With a mean-field microkinetic model on optB88-vdW//rev-vdW-DF2 (worse than guessing on published processes), we obtain for thermal ALD of Ti5Si3 on Si/Ti-terminated Ti5Si3(0001) from TiF4, then SiH2Cl2 (doses: 10 Pa for 2 s then 100 Pa for 10 s, with 5 s purges) (remark: this model missed its lab check; some by-products' volatility is assumed; no growth of Ti5Si3, with solid TiCl3 favoured; that may be false, as this functional puts deposition too far uphill) a net Si growth per cycle at 100 °C of 0.00 atoms/nm² and a net Ti growth per cycle at 100 °C of 0.00 atoms/nm².